hydroxylated m-HfO<sub>2</sub>(001) slab with 7.6 bridge-bonded OH per nm² of surface, surface Hf atom (bonded to 6 O, and to O of the adsorbate; 1.1 Å below the adsorbate-free surface's top heavy atom) beside intact adsorbed EtOH, surface concentration Γ = 0.95 nm⁻² by PBEsol ΔSCF on r²SCAN+rVV10 geometries (remark: its lab check passed, but had no case like this; less sure for a transition metal in a compound) => core-level Hf 4f7/2 binding-energy shift (relative to the substrate's own line) 0.06 eV
diamond(111), with one H on each top C atom, Hf atom (in Cl3Hf; bonded to 3 Cl, and to C of the surface) of the adsorbed product of the step C-H* + HfCl4 → C-HfCl3* + HCl, coverage 1.14 per nm² by r²SCAN ΔSCF on r²SCAN+rVV10 geometries (remark: not checked against measurements; the product may have lower forms; less sure, as electrons probably drifted into a level that the hole pulls down; less sure for a transition metal in a compound) => core-level Hf 4f7/2 binding-energy shift (relative to Hf bonded to 4 Cl in gaseous HfCl4) -2.75 eV, final-state (screening) part of the Hf 4f7/2 shift (relative to Hf bonded to 4 Cl in gaseous HfCl4) -1.77 eV